{"compound": "the gas-phase ion-pair formation e⁻ + TeCl(NH2) → TeCl⁺ + NH2⁻ + e⁻", "method": "PBE0-D3(BJ)//ωB97X-D3(BJ)", "remark": "not checked against measurements", "thermodynamic threshold energy at 0 K [eV]": 10.62}
{"compound": "the gas-phase dissociative electron attachment e⁻ + Sn(tBu)(NMe2)3 → Sn(tBu)(NMe2)2⁻ + NMe2", "method": "B2GP-PLYP-D3(BJ)//ωB97X-D3(BJ)", "remark": "not checked against measurements", "thermodynamic threshold energy at 0 K [eV]": 0.51}
{"compound": "the gas-phase dissociative electron attachment e⁻ + C2H3 → CH2⁻ + CH", "system": "parent molecule: vinyl radical", "method": "B2GP-PLYP-D3(BJ)//ωB97X-D3(BJ)", "remark": "not checked against measurements", "thermodynamic threshold energy at 0 K [eV]": 6.45}
{"compound": "gas-phase dissociative electron attachment e⁻ + VMe3 → VMe2⁻ + CH3", "method": "B2GP-PLYP-D3(BJ)//ωB97X-D3(BJ)", "remark": "not checked against measurements", "thermodynamic threshold energy at 0 K [eV]": 1.72}
{"compound": "the gas-phase dissociative ionization e⁻ + AlMe(hfac) → Al(hfac)⁺ + CH3 + 2 e⁻", "system": "hfac: hexafluoroacetylacetonato", "method": "ωB97M-V//ωB97X-D3(BJ)", "remark": "not checked against measurements", "thermodynamic threshold energy at 0 K [eV]": 10.91}
{"compound": "gas-phase dissociative ionization e⁻ + SnF4(thf) → SnF3(thf) + F⁺ + 2 e⁻", "system": "thf: tetrahydrofuran", "method": "B2GP-PLYP-D3(BJ)//ωB97X-D3(BJ)", "remark": "not checked against measurements", "thermodynamic threshold energy at 0 K [eV]": 22.15}
{"compound": "gas-phase DEA reaction AlClBr + e⁻ → AlBr + Cl⁻", "method": "CCSD(T)//ωB97X-D3(BJ)", "remark": "not checked against measurements", "thermodynamic threshold energy at 0 K [eV]": -0.55}
{"compound": "ion-pair dissociation of gaseous Al(NCO) into Al⁺ and NCO⁻ by electron impact", "method": "ωB97M-V//ωB97X-D3(BJ)", "remark": "not checked against measurements", "thermodynamic threshold energy at 0 K [eV]": 7.52}
{"compound": "appearance of Br⁺ from gaseous GeFBr2 under electron impact (co-products: GeFBr + 2 e⁻)", "method": "CCSD(T)//ωB97X-D3(BJ)", "remark": "not checked against measurements", "thermodynamic threshold energy at 0 K [eV]": 12.93}
{"compound": "gas-phase dissociative ionization e⁻ + SiMe3Cl → SiMe3⁺ + Cl + 2 e⁻", "method": "B2GP-PLYP-D3(BJ)//ωB97X-D3(BJ)", "remark": "not checked against measurements", "thermodynamic threshold energy at 0 K [eV]": 11.16}
{"compound": "AlF⁺ formation from gas-phase AlOF (e⁻ + AlOF → AlF⁺ + O + 2e⁻)", "method": "ωB97M-V//ωB97X-D3(BJ)", "remark": "not checked against measurements", "thermodynamic threshold energy at 0 K [eV]": 13.73}
{"compound": "reaction RuI2(CO)3(g) + e⁻ → RuI2(CO)2⁻(g) + CO(g)", "method": "r²SCAN-D4//ωB97X-D3(BJ)", "remark": "not checked against measurements", "thermodynamic threshold energy at 0 K [eV]": -1.74}